First-principles data

1. BaGdFe4O7 (space group I-4): DFT-PBEsol E_f -1.82 eV atom⁻¹
2. YHf4Co5 (space group P4/mmm): PET-OMat-S (machine-learned potential) E_f -0.36 eV atom⁻¹
3. La₄WSe₂S (space group No. 69): DFT-PBEsol E_f -1.15 eV atom⁻¹
4. TiPtS₄ (space group No. 164): optB88-vdW (remark: doubtful: it includes the strain energy of another functional's geometry) E_f -1.16 eV atom⁻¹
5. Y₂CuAgO₄ (space group No. 187): RPA@r2SCAN E_f -2.58 eV atom⁻¹
6. CrHfTaC3 (space group Imm2): SevenNet-0 (machine-learned potential) E_f -0.45 eV atom⁻¹
7. Sc₂AgCu₂ (space group No. 139): r2SCAN+rVV10 E_f -0.24 eV atom⁻¹
8. Ti₈AgPdZn₂ (space group No. 139): DFT-PBEsol E_f -0.22 eV atom⁻¹
9. MgGa2GeO6 (space group R-3): hybrid DFT (HSE06) E_f -2.06 eV atom⁻¹
10. Sn₅Si₄C₃ (space group No. 6): PET-OMat-S (machine-learned potential) E_f 0.48 eV atom⁻¹
11. Ti3Sb (space group Pm-3n): DFT (LDA) (remark: doubtful: it includes the strain energy of another functional's geometry) E_f -0.42 eV atom⁻¹
12. Ba₃MoN₃ (space group No. 63): WC (remark: doubtful: it includes the strain energy of another functional's geometry) E_f -1.02 eV atom⁻¹
13. Y₃Pd₂Mg₇ (space group No. 166): MACE-MPA-0 (machine-learned potential) E_f -0.29 eV atom⁻¹
14. C₆H₂₃N₃NiO₇Se (space group No. 2): rVV10 E_f -0.50 eV atom⁻¹
15. Mg₂NiGa₃ (space group No. 166): DFT (r2SCAN) E_f -0.23 eV atom⁻¹
16. Y₅SeP₄ (space group No. 166): DFT (r2SCAN) E_f -1.98 eV atom⁻¹
17. TaAg (space group P4/mmm): RPA@r2SCAN E_f 0.42 eV atom⁻¹
18. Hg₃Sn₃Se₄Te₂ (space group No. 12): DFT-PBEsol E_f -0.22 eV atom⁻¹
19. NiAg₆ (space group No. 139): MACE-MPA-0 (machine-learned potential) (remark: doubtful: the cells may differ in a second way, such as a distortion that only some of them made, so their differences needn't come from the stated change) E_f 0.09 eV atom⁻¹
20. Sr₃Hg₂P₄ (space group No. 12): PET-OMat-S (machine-learned potential) E_f -0.70 eV atom⁻¹
21. Ca₃CrN₃ (space group No. 63): DFT (r2SCAN) (remark: doubtful: it includes the strain energy of another functional's geometry) E_f -1.07 eV atom⁻¹
22. FeCo₃Pd (space group No. 1), P1-type ordering: DFT (r2SCAN) (remark: doubtful: it includes the strain energy of another functional's geometry) E_f 0.03 eV atom⁻¹
23. CoCu (space group No. 221): DFT (r2SCAN) E_f 0.31 eV atom⁻¹
24. SrB₂PbO₆ (space group No. 148): MACE-MPA-0 (machine-learned potential) E_f -2.32 eV atom⁻¹
25. Y₂Nb₂CSi₂ (space group No. 12): DFT (r2SCAN) E_f -0.69 eV atom⁻¹
26. SrMg2Ag2 (space group I4/mmm): hybrid DFT (HSE06) E_f -0.21 eV atom⁻¹
27. TeSe₂ (space group No. 92): PET-OMat-S (machine-learned potential) (remark: doubtful: it includes the strain energy of another functional's geometry) E_f 0.10 eV atom⁻¹
28. CaScSeS (space group R3m): DFT-PBEsol E_f -1.95 eV atom⁻¹
29. Al₄NP₂As (space group No. 6): GAM E_f 0.08 eV atom⁻¹
30. Co₂Al₂Ge (space group No. 164): RPA@r2SCAN E_f -0.33 eV atom⁻¹
31. Nb2Ru3Sn2 (space group R3m): AM05 E_f -0.30 eV atom⁻¹
32. InSeBr (space group No. 156): rev-vdW-DF2 E_f -0.76 eV atom⁻¹